First-principles data

r²SCAN+rVV10 gives an SnS-type monolayer of SnS (at +4% strain along the armchair axis with the other axis held, in a form with the cell's two metals shifted opposite ways, on the polar form's lattice) (remark: not checked against measurements) a relative energy (polar phase set to zero) of 103.07 meV per 4-atom cell.
LDA predicts that monolayer GeS in the SnS structure (at +4% strain along the armchair axis with the other axis held, in a form with no polar shift, on the polar form's lattice) (remark: not checked against measurements) has a relative energy (polar phase set to zero) of 180.32 meV per 4-atom cell.
PBEsol gives monolayer SnSe in the SnS structure (at -2% strain along the zigzag axis with the other axis held, in a form with no polar shift, on the polar form's lattice) (remark: not checked against measurements; it has no polar well) a relative energy (polar phase set to zero) of 0.00 meV per 4-atom cell.
r²SCAN+rVV10 predicts that monolayer GeSe in the SnS structure (in a form with no polar shift, on the polar form's lattice) (remark: not checked against measurements; the gap closes away from the polar form, so it's sensitive to the k-mesh) has a relative energy (polar phase set to zero) of 556.00 meV per 4-atom cell.
r²SCAN+rVV10 gives an SnS-type monolayer of SnTe (second-lowest form kept from a search in a 2×2 cell, on the polar form's lattice, space group Cmm2) (remark: not checked against measurements; only roughly relaxed, and may have returned to the polar or another known form) a relative energy (polar phase set to zero) of 17.00 meV per 4-atom cell, a magnitude of the electrostatic potential step across it of 0.000 V and a thickness measured from the bottom atomic plane to the top atomic plane of 3.07 Å.